DFT results

A sheet of RuI3 in P-31m (1 layer) was studied in HSE06+D3(BJ), where its net magnetization equals 0.2 μB per atom.
Within MACE-MPA-0+D3(BJ) (machine-learned potential), the K_Ba defect in BaI2O6 in No. 15 (1 of 4 replaced) is found to have a substitution energy of 4.5 eV.
Within r²SCAN, RhZn2Ga in P63/mmc is found to have a lattice constant a of 4.184 Å, a unit-cell parameter c of 7.972 Å, a ρ of 8.337 g/cm³, an average nearest-neighbor distance of 2.505 Å and a shortest nearest-neighbor distance of 2.416 Å.
The (100) facet of MgHfZn in No. 129 (9.6-Å-thick slab) was studied in GGA-PBEsol, where its work function Φ equals 3.6 eV.
Within r²SCAN, the neutral V_Ca defect in Ca2Pd2Cu in No. 71 (30 atoms/cell) is found to have a density of states N(E) averaged over approximately EF ± 0.4 eV of 0.340 states/eV per atom.
Within LDA, the (100) facet of Cs3Ag2Cl3Br2 in No. 139 (7.7-Å-thick slab) is found to have a CBM depth below vacuum of 2.9 eV.
TaWSiC3 in Cm was studied in r²SCAN, where its B0 equals 233 GPa.
The Ca_Sn defect in RuSn2 in No. 140 (1 of 16 replaced) was studied in r2SCAN-L, where its density of states N(E) averaged over approximately EF ± 0.4 eV equals 0.648 states/eV per atom.